We ran B3LYP-D4/C-PCM with no outer waters on Cu(C₂H₄NO₂)(H₂O)₄⁺ (aq) (octahedral, doublet, ligand bound by 1 amine N and 1 carboxyl O; ligand, in any protonation state: glycinate) and found that its d(O–H) of the most positively charged hydrogen is 0.972 Å, its zero-point vibrational energy (ZPVE) is 437.8 kJ/mol and its coordination number of Cu is 6.

We ran HSE06 on r2SCAN geometries on Co migration by the vacancy mechanism in Ti3SiC2 (P63/mmc) (on Si's site, paired with a vacancy of Si) (remark: not checked against measurements; a lower path may be missing; a hybrid on so coarse a k-mesh is unreliable in a metal; activation energies built on it missed their lab check) and found that its in-plane migration barrier, (001) plane is 0.81 eV.

When 1L-WS₂ on 1L-MoS₂ (antiparallel, AbA CbC) (stacking order: bottom → top, anions: uppercase, lattices: strained to match, doping: symmetric dual gate, carrier temperature: 300 K, geometry: fixed) is calculated with r2SCAN+rVV10 (remark: not checked against measurements), the fraction of the added charge held by layer 1 from the bottom with the stack doped to 0.3×10¹³ electrons per cm² is 1, the fraction of the added charge held by layer 2 from the bottom with the stack doped to 0.3×10¹³ electrons per cm² is 0.00, the fraction of the added charge held by layer 1 from the bottom with the stack doped to 1×10¹³ electrons per cm² is 1, the fraction of the added charge held by layer 2 from the bottom with the stack doped to 1×10¹³ electrons per cm² is 0.00, the fraction of the added charge held by layer 1 from the bottom with the stack doped to 3×10¹³ electrons per cm² is 0.93 and the fraction of the added charge held by layer 2 from the bottom with the stack doped to 3×10¹³ electrons per cm² is 0.07.

When the reaction CFClI₂(g) + e⁻ → CFI₂⁺(g) + Cl⁻(g) + e⁻ is calculated with PBE0-D3(BJ)//ωB97X-D3(BJ) (remark: not checked against measurements), the thermochemical reaction threshold ΔE(0 K) is 7.21 eV.

We ran RPBE on r2SCAN+rVV10 geometries on a ferroelectric Pca2_1 Hf₀.₅Zr₀.₅O₂(001) film sandwiched between W(110) electrodes under short-circuit conditions (8 cation planes thick, ordered alloy, bcc W strained to fit the film, abrupt single-domain model, polarization counted from cubic fluorite, with 1/6 O added for each outermost cation at its top interface, at the bottom electrode) (remark: the same calculation in r2SCAN+rVV10 missed its lab check; includes any change in the interface's bonding) and found that its Φn(P away from electrode) − Φn(P toward electrode) is -0.26 eV.

When o-HfO₂ (Pca2₁, polar) with 3.12% of O sites vacant and uncompensated ((001) film at 0% biaxial strain, Hf32O62 cell, uniform polarization reversal through the tetragonal structure) is calculated with PBEsol (remark: the same calculation in r2SCAN+rVV10 missed its lab check; real films switch at far lower fields), the intrinsic switching field from the maximum slope of the energy path, forward is 17.7 MV/cm and the ideal coercive field from the steepest point of the switching energy profile, backward is 17.6 MV/cm.

We ran PBEsol on rescaled r2SCAN geometries on a free-standing (100) slab, 0.63 nm thick, of Mo (Im-3m, #229) (4 atomic layers thick, top surface covered by an ordered nitrogen overlayer at 10.1 atoms nm⁻², T = 300 K, current ∥ [011]) (remark: not checked against measurements; functionals differ widely on its moments) and found that its width-normalized ballistic conductance at ΔEF = -0.2 eV is 8.43 G₀/nm, its width-normalized ballistic conductance at ΔEF = -0.1 eV is 9.50 G₀/nm, its width-normalized ballistic conductance at ΔEF = +0.1 eV is 10.8 G₀/nm and its width-normalized ballistic conductance at ΔEF = +0.2 eV is 10.7 G₀/nm.

We ran ωB97X-D3(BJ) on gaseous AlCl(OEt) (name: chloro(ethoxo)aluminium) and found that its Al–Cl interatomic distance is 2.116 Å, its Al–O interatomic distance is 1.684 Å and its θ(Cl–Al–O) is 118 deg.

When OH-terminated a-Al₂O₃ with 7.2 HF/nm² adsorbed (rearranged structure) (simulation cell with a 1.11 nm² cross-section parallel to the surface) is calculated with r2SCAN+rVV10 (remark: a rebuilt layer, which a real surface needn't reach; one patch of a glass that a learned potential made), the mean Bader charge per added hydrogen atom bonded to 1 O is 0.63 e and the mean H-O bond length for added H bonded to 1 O is 0.977 Å.

We ran rev-vdW-DF2 on cleavage of fluorine from surface-bound TaF₅, with TaF₄ and F both staying adsorbed, on TaSi₂(10-12) terminated by silicon (remark: this method missed its lab check; the barrier may be too low, as DFT didn't follow the whole path) and found that its Ea from the adsorbed reactant is 0.41 eV and its ETS relative to the gas-phase reactant is -0.31 eV.

We ran rev-vdW-DF2//r2SCAN+rVV10 on the reaction N-H* + MoO2Cl2 → N-MoO2Cl* + HCl on (111)-oriented TiN terminated by a full monolayer of NH instead of the next plane of nitrogen (cell footprint 0.93 nm²) (remark: r2SCAN+rVV10 missed its lab check on barriers) and found that its ΔETS (vs. separated reactants) is 0.26 eV.

When randomly located hydrogen interstitial defects (H_i) in CoSi₂ (cobalt silicide) (Fm-3m, #225) (12.1 for every 100 atomic sites of the perfect crystal) is calculated with PBEsol (remark: not fully relaxed), the density of states at the Fermi level is 0.23 states/(eV atom).